## an O vacancy with added 2 F near the interface of amorphous HfO2 on amorphous InGa3Zn2O8, 1.4 Å into the amorphous InGa3Zn2O8 from interface 1
HSE06 results
remark: one site in one model; shallow levels aren't counted
charge state stable throughout the band gap of amorphous InGa$_3$Zn$_2$O$_8$: 0.00 e

## Sn_Ga-H complex near the a-Al$_2$O$_3$/a-InGa$_3$Zn$_2$O$_8$ interface, 2.2 Å deep in a-InGa$_3$Zn$_2$O$_8$, measured from interface 1
r2SCAN results
remark: one site in one model; shallow levels aren't counted
charge state stable throughout the band gap of amorphous InGa$_3$Zn$_2$O$_8$: 2 e